diffusion of the pair of substitutional Co and a vacancy on Cu sites along the (112)[1-10] symmetric tilt grain boundary in θ-CuAl2 / DFT (PBEsol) (remark: not checked against measurements) / E_seg relative to the same defect in bulk CuAl2 (negative = bound) -1.19 eV
diffusion of the pair of substitutional S and a vacancy on Cu sites along the coincidence interface of Al-terminated θ-CuAl2(001) with TiN(001), surface cell ratio 1:4, misorientation 0°, ε1 = 0.3% and ε2 = 0.3% in TiN / r2SCAN meta-GGA (remark: this method missed its lab check; an idealized interface; the defect's lowest form includes an antisite, and might come apart) / E_seg relative to the same defect in bulk CuAl2 (negative = bound) -0.24 eV
diffusion of the interstitial C along the coincidence interface of Al-terminated θ-CuAl2(001) with two sheets of graphene, 3 surface cells on 20 of graphene, rotated 15°, with graphene strained by 3.5% and -0.4% / rev-vdW-DF2 (remark: the same calculation in r2SCAN missed its lab check; an idealized interface) / E_seg relative to the same defect in bulk CuAl2 (negative = bound) 0.17 eV